We ran r²SCAN+rVV10 on the band of the O-H stretch of hydrogen-bonded OH2 bonded to Y (one mode per cell) at the reacting site before the step Y-O-H* + HfCl4 → Y-O-HfCl3* + HCl (earlier: YCp3 binds at O-H and loses Cp as CpH, then H2O replaces the grafted group's Cp with OH, releasing CpH (twice)) on hydroxylated (101) face of α-cristobalite SiO₂ with 4.9 OH nm⁻² present as single silanols (simulation cell of 1.6 nm²) (remark: one OH had gained or lost an atom beforehand, which the equation doesn't show; noisy force constants) and found that its axial component of the bond's Cartesian interatomic force constant is 36.8 eV/Å².